formula & symmetry & case & method & remark & result \\
\hline
rocksalt SrTe & Fm$\bar{3}$m, no. 225 & native Sr interstitial (Sr$_\text{i}$), growth conditions giving the lowest defect formation energy & r2SCAN+rVV10 with HSE06 band edges & further charges may be stable & E$_{form}$ (E$_{F}$ at midgap) 1.78 eV \\
NiBi3 & Pnma & dilute Mn solute & r2SCAN+rVV10 & it replaces Bi & enthalpy of solution at saturation 0.92 eV; volume change -4.4 Å³ per solute atom; impurity magnetic moment 4.2 μ_B \\
monoclinic AuI$_{4}$KO$_{12}$ & C2, no. 5 & O-site Cl (Cl$_\text{O}$), 4c position, (x, y, z) = (0.12, 0.82, 0.4) & HSE06 & - & ε(1+/0) − E$_{v}$ 2.72 eV; E$_{c}$ − ε(1+/0) 1.02 eV; ε(0/1-) − E$_{v}$ 2.94 eV; E$_{c}$ − ε(0/1-) 0.80 eV \\
monoclinic As$_{2}$BK$_{3}$ & C2/c, no. 15 & H at an interstitial site (H$_\text{i}$) & HSE06 & - & ε(1+/0) − E$_{v}$ 0.64 eV; E$_{c}$ − ε(1+/0) 1.46 eV; ε(0/1-) − E$_{v}$ 0.89 eV; E$_{c}$ − ε(0/1-) 1.21 eV \\
monoclinic ordered Hf$_{0.5}$Zr$_{0.5}$O$_{2}$ & Pc, no. 7 & Ga–La complex (Ga$_\text{Hf}$–La$_\text{Hf}$), ordered alloy structure & HSE06 & the host may rearrange around Ga_Hf–La_Hf(0) & M$_{tot}$ (q = 0) 0 μ_B \\
cubic SnV$_{3}$ & Pm$\bar{3}$n, no. 223 & (110) surface plane, top layer a half-occupied layer of Sn, then 2 V & r2SCAN & - & outward shift δz of outer Sn atoms with respect to mid-slab 0.04 angstrom \\
cubic Mg$_{6}$O$_{8}$Ti & Fm$\bar{3}$m, no. 225 & Ti-site Nb (Nb$_\text{Ti}$) & DD-RSH-CAM & - & ε(1+/0) − E$_{v}$ 5.21 eV; E$_{c}$ − ε(1+/0) 2.55 eV \\
Ti3RhN & Cmcm & neutral Rh vacancy, Rh-rich & r2SCAN & - & E$_{form}$ 3.40 eV \\